First-principles data

ZrPdSb (zirconium palladium antimonide) in Pnma was studied in DFT-PBEsol, where its shear modulus equals 40 GPa and its elastic modulus equals 109 GPa.

Within DFT-r2SCAN, NaZr3N4 (sodium zirconium nitride) in R-3m is found to have a shear modulus of 103 GPa and an elastic modulus of 253 GPa.

Li2SnN2 in P-3m1 was studied in DFT-r2SCAN, where its shear modulus equals 98 GPa and its elastic modulus equals 234 GPa.

CuMg2InSe4 (copper magnesium indium selenide) in I-42m was studied in r²SCAN+rVV10, where its shear modulus equals 19 GPa and its elastic modulus equals 51 GPa.

Within r²SCAN+rVV10, Nd4ZnTe3 (neodymium zinc telluride) in Cmmm is found to have a shear modulus of 31 GPa and an elastic modulus of 78 GPa.

tin ditelluride in P-3m1 was studied in r²SCAN+rVV10, where its shear modulus equals 10 GPa and its elastic modulus equals 25 GPa.

Within DFT-r2SCAN, Y2ZrN3 (yttrium zirconium nitride) in C2/m is found to have a shear modulus of 147 GPa and an elastic modulus of 354 GPa.

Within DFT-r2SCAN, ZrPtSi (zirconium platinum silicide) in Pnma is found to have a shear modulus of 109 GPa and an elastic modulus of 275 GPa.